Simulation summary

crystal & symmetry & system & functional & remark & result \\
\hline
L12 FeNi$_3$ & - & $\mathrm{Ga_{Fe}}$, substituted fraction x = 1/8 & r2SCAN meta-GGA & - & lattice constant a 3.516 Å; mean distance from the doped site to its 12 nearest neighbours 2.508 Å; change in volume per atom 0.217 % \\
Sn$_5$Se$_6$ & C2/m, #12 & - & HSE06 hybrid DFT & doubtful: it includes the strain energy of another functional's geometry & formation energy -0.36 eV per atom \\
Rh$_6$MgSi$_4$ & P$\bar{6}$m2, #187 & $\mathrm{Ge_{Si}}$ (9-fold site), substituted fraction x = 1/12 & r2SCAN-L & doubtful: it includes the strain energy of another functional's geometry & substitution energy 0.86 eV \\
IrTa$_4$C$_2$ & Cmcm, #63 & - & r2SCAN meta-GGA & - & density of states within about 0.4 eV of the Fermi level 0.463 states/eV per atom \\
(100) PtEuGe$_3$ surface & I4mm, #107 & thickness t = 8.9 Å & optPBE-vdW & - & spin polarisation near the Fermi level 72.95 %; largest spin moment on one atom 6.555 μB \\
Co$_3$Mo$_3$Nb & P$\bar{6}$m2, #187 & - & DFT (PBEsol) & - & longitudinal speed of sound in a polycrystal 6.719 km/s; transverse speed of sound in a polycrystal 3.641 km/s; elastic Debye temperature 511.6 K \\
GaZn$_2$Rh & P4/mmm, #123 & - & HSE03 & - & density of states within about 0.4 eV of the Fermi level 0.325 states/eV per atom \\
SnAgMg & F$\bar{4}$3m, #216 & - & DFT (PBEsol) & - & elastic constant C44 29.45 GPa; Poisson's ratio (Hill average) 0.331; longitudinal speed of sound in a polycrystal 3.943 km/s; transverse speed of sound in a polycrystal 1.981 km/s; elastic Debye temperature 234.9 K \\
MnGaGe & I4/mmm & (001) surface, 23.0 Å film & PBEsol+DMFT & - & calculated band gap 0.00 eV \\
(110) SnPb$_3$Se$_3$Te surface & P4mm, #99 & thickness t = 9.4 Å & r2SCAN meta-GGA & - & mean distance to the nearest neighbour 2.882 Å; distance between the film's outermost nuclei 6.211 Å; shortest distance between two atoms 2.696 Å \\
(110) W$_3$Ta$_4$Ti$_4$ surface & C2/m, #12 & thickness t = 4.5 Å & DFT (PBEsol) & - & surface energy 2.68 J/m² \\
filled skutterudite EuFe$_4$Sb$_{12}$ & - & Cr incorporated on the Fe sublattice, 1 in 8 & MS0 & not the ground state; doubtful & density of states within about 0.4 eV of the Fermi level 0.405 states/eV per atom; spin polarisation near the Fermi level 74.92 %; net spin moment of the cell 14 μB; largest spin moment on one atom 6.630 μB \\